First-principles data

In<sub>2</sub>TeS, two-dimensional structure | PET-OMat-S (machine-learned potential) | heat of formation -0.44 eV per atom
NbMn (010) (space group Cmmm), film thickness 4.5 Å | PBE | N(E) within ~0.2 eV of E<sub>F</sub> 1.120 states/eV per atom | electron spin polarization in an energy window around E<sub>F</sub> -34.07 % | maximum site-projected spin moment 1.228 Bohr magnetons
TiSiO4 (space group Cmmm), (010) surface, 9.5 Å film | PBE | average nearest-neighbor distance 1.836 angstrom | separation of the film's two opposite outermost atomic planes 8.711 angstrom | minimum nearest-neighbour distance 1.721 angstrom
GeSi<sub>2</sub>C<sub>2</sub>Sn (space group P3m1) | r2SCAN | heat of formation 0.44 eV per atom